First-principles data

Crystal	Space group	System	Functional	Density of states within about 0.2 eV of the Fermi level [states/eV per atom]	Energy relative to the unstrained cell [meV/atom]	Mean in-plane stress, positive in tension [GPa]
tetragonal Y3Ru2In	#123	(110) in-plane biaxial strain of +2%	BEEF-vdW	0.560	5.818	2.075